Task: estimate the PBEsol+SOC result for a (110)-oriented surface of CrMnIrSi (space group F-43m, cubic) (4.1 Å film).
Answer: calculated band gap 0.00 eV

Q: What does GGA-PBEsol give for a neutral zinc vacancy in YZnGa2 (space group P4/mmm, tetragonal) (32-atom cell)?
A: The electronic density of states near the Fermi level (within about 0.4 eV) is 0.389 states/eV per atom.